Computed values

Y2C3N6 (C2/m) was studied in PBEsol, where its B0 equals 109 GPa.
anti-rutile Ti2N was studied in SevenNet-0 (machine-learned potential), where its lowest zone-centre optic mode frequency (negative when imaginary) equals 102.0 cm^-1.
rhombohedral Cd6ZnS7 (R3m, No. 160) was studied in LDA, where its heat of formation equals -0.69 eV per atom.
Within r2SCAN+D3(BJ), trigonal P2Se3 (P-3m1, No. 164) (at the lattice parameters of As2Se3) is found to have a mean nearest-neighbour (NN) spacing of 2.598 angstrom and a mean bond length between the P site and its 6 nearest neighbours of 2.644 angstrom.